| compound | case | theory | remark | result |
|---|---|---|---|---|
| P63mc GaN containing 2.7×10²¹ cm⁻³ of Pb_Ga substitutional defects (6.25% of Ga sites) | periodic array of neutral dopants, at the undoped r2SCAN lattice, no spin-orbit coupling | LAK on r²SCAN geometries | not checked against measurements; its carriers are neither clearly free nor bound; the conduction band edge is ill-defined | ΔE on doping (lowest sublevel of the split CB edge, majority spin) -1.257 eV; spectral weight of the lowest sublevel of the split conduction band edge (majority spin) 53 %; 2nd-lowest majority-spin CBM sublevel shift (doped minus undoped) 0.644 eV; spectral weight of the second-lowest CBM-derived level (majority spin) 45 % |
| BAs (F-43m) with 6.25% of the As atoms replaced by O (2.3×10²¹ cm⁻³) | periodic array of neutral dopants, at the undoped r2SCAN lattice, site symmetry mm2, no spin-orbit coupling | LAK on r²SCAN geometries | not checked against measurements; the conduction band edge is ill-defined | doping-induced shift of the lowest level of the split conduction band edge (minority spin) -0.335 eV; minority-spin spectral weight of the lowest CBM sublevel 40 %; energy of the second-lowest minority-spin CBM-derived level relative to the undoped CBM 0.404 eV; spectral weight of the 2nd-lowest sublevel of the split CB edge for minority spin 10 %; minority-spin shift of the third-lowest conduction-band-edge sublevel upon doping 0.619 eV; percentage spectral weight of the third-lowest split CBM level, minority-spin channel 39 % |
| cubic SrTiO3 (Pm-3m) with Ce/(Ce+Ti) = 12.5% (2.1×10²¹ cm⁻³) | periodic array of neutral dopants, at the undoped r2SCAN lattice, no spin-orbit coupling | HSE06 on r²SCAN geometries | not checked against measurements; forms that distort the whole host were lower | shift with doping of the lowest-lying state of the split conduction band minimum (CBM) 0.088 eV; unfolded spectral weight of the lowest component of the split conduction band minimum 67 %; E(2nd-lowest split CBM level, doped) − E_CBM(undoped) 0.721 eV; unfolding weight of the second CBM sublevel in order of increasing energy 29 % |
| BAs (space group F-43m) doped with 5.7×10²⁰ cm⁻³ Te occupying 1.56% of the As sublattice | periodic array of neutral dopants, at the undoped r2SCAN lattice, no spin-orbit coupling | TASK on r²SCAN geometries | not checked against measurements | shift with doping of the lowest-lying state of the split conduction band minimum (CBM) -0.073 eV; unfolded spectral weight of the lowest component of the split conduction band minimum 83 %; E(2nd-lowest split CBM level, doped) − E_CBM(undoped) -0.017 eV; unfolding weight of the second CBM sublevel in order of increasing energy 15 % |
| AlAs (space group F-43m) doped with 6.8×10²⁰ cm⁻³ S occupying 3.12% of the As sublattice | periodic array of neutral dopants, at the undoped r2SCAN lattice, no spin-orbit coupling | LAK on r²SCAN geometries | not checked against measurements | shift with doping of the lowest-lying state of the split conduction band minimum (CBM) -0.102 eV; unfolded spectral weight of the lowest component of the split conduction band minimum 30 %; E(2nd-lowest split CBM level, doped) − E_CBM(undoped) -0.018 eV; unfolding weight of the second CBM sublevel in order of increasing energy 66 % |
| Ga-site-doped InGaZnO4 (R3m, Ce/(Ce + Ga) = 6.25 at.%, N_Ce = 7.7×10²⁰ cm⁻³) | crystal with Ga and Zn in separate layers, periodic array of neutral dopants, at the undoped r2SCAN lattice, no spin-orbit coupling | r2SCAN | not checked against measurements; its carriers are neither clearly free nor bound | ΔE on doping (lowest sublevel of the split CB edge, majority spin) 0.050 eV; spectral weight of the lowest sublevel of the split conduction band edge (majority spin) 86 %; 2nd-lowest majority-spin CBM sublevel shift (doped minus undoped) 0.670 eV; spectral weight of the second-lowest CBM-derived level (majority spin) 8 % |
| cubic SrTiO3 (Pm-3m) doped with Sn on 3.7% of the Ti sites (6.2×10²⁰ cm⁻³) | periodic array of neutral dopants, at the undoped r2SCAN lattice, no spin-orbit coupling | LAK on r²SCAN geometries | not checked against measurements; forms that distort the whole host were lower | shift with doping of the lowest-lying state of the split conduction band minimum (CBM) 0.028 eV; unfolded spectral weight of the lowest component of the split conduction band minimum 82 %; E(2nd-lowest split CBM level, doped) − E_CBM(undoped) 0.318 eV; unfolding weight of the second CBM sublevel in order of increasing energy 14 % |
| InAs (F-43m) with F on 3.12% of the As sites (5.6×10²⁰ cm⁻³) | periodic array of neutral dopants, at the undoped r2SCAN+rVV10 lattice, site symmetry mm2, no spin-orbit coupling | r2SCAN | not checked against measurements | shift with doping of the lowest-lying state of the split conduction band minimum (CBM) -0.995 eV; unfolded spectral weight of the lowest component of the split conduction band minimum 10 %; E(2nd-lowest split CBM level, doped) − E_CBM(undoped) 0.326 eV; unfolding weight of the second CBM sublevel in order of increasing energy 68 % |
| AlP (F-43m) with Te on 1.56% of the P sites (3.8×10²⁰ cm⁻³) | periodic array of neutral dopants, at the undoped r2SCAN lattice, no spin-orbit coupling | TASK on r²SCAN geometries | not checked against measurements | shift with doping of the lowest-lying state of the split conduction band minimum (CBM) -0.158 eV; unfolded spectral weight of the lowest component of the split conduction band minimum 33 %; E(2nd-lowest split CBM level, doped) − E_CBM(undoped) -0.004 eV; unfolding weight of the second CBM sublevel in order of increasing energy 66 % |
| SiGe (space group F-43m) doped with 7.3×10²⁰ cm⁻³ V occupying 3.12% of the Ge sublattice | ordered alloy, periodic array of neutral dopants, at the undoped r2SCAN lattice, no spin-orbit coupling | TASK on r²SCAN geometries | not checked against measurements; the conduction band edge is ill-defined | ΔE on doping (lowest sublevel of the split CB edge, majority spin) -0.048 eV; spectral weight of the lowest sublevel of the split conduction band edge (majority spin) 31 %; 2nd-lowest majority-spin CBM sublevel shift (doped minus undoped) 0.234 eV; spectral weight of the second-lowest CBM-derived level (majority spin) 58 % |
| thallium-doped 4H-SiC (P6_3mc) containing 1.3×10²¹ cm⁻³ of substitutional Tl_Si (2.78% of that sublattice) | periodic array of neutral dopants, site beside 4 C (hexagonal), at the undoped r2SCAN lattice, site symmetry 3m, no spin-orbit coupling | r2SCAN | not checked against measurements; another form is close in energy, and other methods may prefer it | doping-induced shift of the lowest level of the split conduction band edge (minority spin) 0.057 eV; minority-spin spectral weight of the lowest CBM sublevel 72 %; energy of the second-lowest minority-spin CBM-derived level relative to the undoped CBM 0.313 eV; spectral weight of the 2nd-lowest sublevel of the split CB edge for minority spin 23 % |
| cubic SrTiO3 (Pm-3m) with Nb/(Nb+Ti) = 12.5% (2.1×10²¹ cm⁻³) | periodic array of neutral dopants, at the undoped r2SCAN lattice, no spin-orbit coupling | LAK on r²SCAN geometries | not checked against measurements; forms that distort the whole host were lower | shift with doping of the lowest-lying state of the split conduction band minimum (CBM) -0.024 eV; unfolded spectral weight of the lowest component of the split conduction band minimum 87 %; E(2nd-lowest split CBM level, doped) − E_CBM(undoped) 0.221 eV; unfolding weight of the second CBM sublevel in order of increasing energy 12 % |
| silicon (space group Fd-3m) with a substitutional titanium concentration of 1.5×10²¹ atoms/cm³ (3.12 at.%) | periodic array of neutral dopants, at the undoped r2SCAN lattice, no spin-orbit coupling | TASK on r²SCAN geometries | not checked against measurements | shift with doping of the lowest-lying state of the split conduction band minimum (CBM) -0.198 eV; unfolded spectral weight of the lowest component of the split conduction band minimum 52 %; E(2nd-lowest split CBM level, doped) − E_CBM(undoped) 0.361 eV; unfolding weight of the second CBM sublevel in order of increasing energy 23 %; shift ΔE of the third-lowest CBM-derived level upon doping 0.746 eV; third-lowest split CB-edge level spectral weight 14 % |